Calculated properties

According to HSE, FrTlCl3(110) (space group Fm-3m, #225) (11.7 Å slab) has a mean distance to the nearest neighbour of 2.862 Å, a distance between the film's outermost nuclei of 11.19 Å and a shortest distance between two atoms of 2.502 Å.
At the PBEsol+DMFT level, substitutional iron on the cobalt site in NbCoSi (space group F-43m, #216) (site fraction 1/16) shows a largest lasting moment of a d shell in the paramagnet of 0.497 μB and a largest instantaneous moment of a d shell of 1.700 μB.
At the HISS level, Hf2Si(100) (space group I4/mcm, #140) (13.0 Å slab) (remark: doubtful: it includes the strain energy of another functional's geometry) shows a surface energy of 2.92 J/m2.
At the r²SCAN level, P substituting for C (next to 3 Si and 1 W) in WSi5C6 (space group P2) (1 in 12) shows a density of states within about 0.4 eV of the Fermi level of 0.302 states/eV per atom.